First-principles data

Task: estimate the rev-vdW-DF2 result for the surface reaction SiCl₄* → SiCl₃* + Cl* on the Si-terminated MnP-type RhSi(011) surface (axes b < a < c).
Answer: length of the breaking Cl-Si bond in the transition state 2.15 Å, magnitude of the TS imaginary frequency with the slab atoms held fixed 123 cm-1, net atomic Bader charges summed over the adsorbate in the transition state -0.29 e and zero-point energy contribution to the forward activation barrier -0.03 eV

Task: estimate the rev-vdW-DF2 result for *SiHCl₃ → *SiHCl₂ + *Cl over Ru(0001) (remark: it probably has a faster way to split; the saddle is mainly another motion than the bond's breaking; further bonds break past the saddle).
Answer: length of the breaking Cl-Si bond in the transition state 2.10 Å, magnitude of the TS imaginary frequency with the slab atoms held fixed 165 cm-1, net atomic Bader charges summed over the adsorbate in the transition state -0.13 e and zero-point energy contribution to the forward activation barrier -0.01 eV

Task: estimate the rev-vdW-DF2 result for the reaction SiHCl2* → SiHCl* + Cl* on Ir(111).
Answer: length of the breaking Cl-Si bond in the transition state 2.48 Å, magnitude of the TS imaginary frequency with the slab atoms held fixed 80 cm-1, net atomic Bader charges summed over the adsorbate in the transition state 0.47 e and zero-point energy contribution to the forward activation barrier -0.02 eV

Task: estimate the rev-vdW-DF2 result for the reaction SiCl2I2* → SiClI2* + Cl* on Si-terminated TaSi2(10-12).
Answer: length of the breaking Cl-Si bond in the transition state 2.17 Å, magnitude of the TS imaginary frequency with the slab atoms held fixed 76 cm-1, net atomic Bader charges summed over the adsorbate in the transition state -0.19 e and zero-point energy contribution to the forward activation barrier -0.01 eV

Task: estimate the rev-vdW-DF2 result for the dissociation of adsorbed SiHCl₂ into adsorbed SiHCl and Cl on Mo/Si-terminated tetragonal MoSi₂(110).
Answer: length of the breaking Cl-Si bond in the transition state 3.02 Å, magnitude of the TS imaginary frequency with the slab atoms held fixed 49 cm-1, net atomic Bader charges summed over the adsorbate in the transition state -0.60 e and zero-point energy contribution to the forward activation barrier -0.01 eV

Q: What does rev-vdW-DF2 give for the surface reaction SiBr₃Cl(ads) → SiBr₃(ads) + Cl(ads) on C49-TiSi₂(021) with Si termination (lattice parameters a < c < b)?
A: The length of the breaking Cl-Si bond in the transition state is 2.31 Å, the magnitude of the TS imaginary frequency with the slab atoms held fixed is 71 cm-1, the net atomic Bader charges summed over the adsorbate in the transition state is -0.41 e and the zero-point energy contribution to the forward activation barrier is -0.03 eV.

Task: estimate the rev-vdW-DF2 result for *SiHCl₂ → *SiHCl + *Cl on CoSi₂(111) (Si-terminated).
Answer: length of the breaking Cl-Si bond in the transition state 2.71 Å, magnitude of the TS imaginary frequency with the slab atoms held fixed 71 cm-1, net atomic Bader charges summed over the adsorbate in the transition state -0.41 e and zero-point energy contribution to the forward activation barrier -0.02 eV

Task: estimate the rev-vdW-DF2 result for the decomposition of chemisorbed or physisorbed SiCl₂ to surface-bound SiCl and Cl on Ni/Si-terminated NiSi(111).
Answer: length of the breaking Cl-Si bond in the transition state 2.42 Å, magnitude of the TS imaginary frequency with the slab atoms held fixed 29 cm-1, net atomic Bader charges summed over the adsorbate in the transition state -0.38 e and zero-point energy contribution to the forward activation barrier -0.02 eV

Task: estimate the rev-vdW-DF2 result for the splitting of adsorbed SiBrCl into adsorbed SiBr and one chlorine adatom on the silicon-terminated (210) face of HfSi (axis lengths b < c < a).
Answer: length of the breaking Cl-Si bond in the transition state 2.94 Å, magnitude of the TS imaginary frequency with the slab atoms held fixed 68 cm-1, net atomic Bader charges summed over the adsorbate in the transition state -0.90 e and zero-point energy contribution to the forward activation barrier -0.01 eV

Q: What does rev-vdW-DF2 give for *SiHCl₃ → *SiHCl₂ + *Cl over Rh(211) (remark: it probably has a faster way to split; the saddle is mainly another motion than the bond's breaking; further bonds break past the saddle)?
A: The length of the breaking Cl-Si bond in the transition state is 2.13 Å, the magnitude of the TS imaginary frequency with the slab atoms held fixed is 107 cm-1, the net atomic Bader charges summed over the adsorbate in the transition state is -0.07 e and the zero-point energy contribution to the forward activation barrier is -0.08 eV.